DFT results

Ag4 In5 (C2/m) by PBEsol → lattice constant a 10.61 Å, lattice constant b 3.278 Å, lattice constant c 11.70 Å, density 8.665 g/cm³, mean distance to the nearest neighbour 2.833 Å, β of the conventional cell 108.7 °
Se5 V2 (Pmmn) by r2SCAN+D3(BJ) → volume 28.3 Å³/atom
Pd2 Zn3 (R$\bar{3}$m), Ga replacing Zn (next to 6 Pd and 8 Zn), 1 in 21 by PBEsol → density of states within about 0.4 eV of the Fermi level 0.220 states/eV per atom
C1 Hf2 N2 Ti1 (P$\bar{3}$m1), neutral Hf vacancy, 24-atom cell by optB88-vdW → density of states within about 0.4 eV of the Fermi level 0.283 states/eV per atom